Compound; Space group; Case; Method; Remark; Result
Ga2V2O7; C2/m, No. 12; (010) surface, 12.8 Å film; HISS; doubtful; E_vac − E_VBM 7.26 eV
LuIr3B2; P6/mmm, No. 191; point defect Sc_Lu, 1 in 6; DFT-r2SCAN; -; energy of substitution 0.29 eV